Calculated properties

ReSnTeS2Se [Cm, No. 8] was studied in r²SCAN, where its cell parameter a equals 12.49 Å, its b lattice parameter equals 7.060 Å, its lattice constant c equals 9.135 Å, its calculated density equals 6.419 g/cc, its mean NN distance equals 2.482 Å and its angle β between the conventional lattice vectors a and c equals 132.3 degrees.
Within r²SCAN, K2VFCl4 [P4/mmm] is found to have a cell parameter a of 7.241 Å, a lattice constant c of 3.893 Å, a calculated density of 2.359 g/cc and a mean NN distance of 2.485 Å.
Within r²SCAN+D3(BJ), KOsOBr4 [C2/m, No. 12] (uniaxially strained by -1.6% along [001]) is found to have a cell parameter a of 13.07 Å, a b lattice parameter of 3.707 Å, a lattice constant c of 7.568 Å, a calculated density of 5.364 g/cc, a mean NN distance of 2.428 Å and a shortest bond length from Br to its first coordination sphere of 2.497 Å.
Within r²SCAN, Ca4ZnSn2 [R-3m, No. 166] is found to have a cell parameter a of 5.340 Å, a lattice constant c of 26.11 Å, a calculated density of 3.579 g/cc and a mean NN distance of 3.245 Å.